[r²SCAN] RbKZnSe in F-43m: bulk elastic modulus = 18 GPa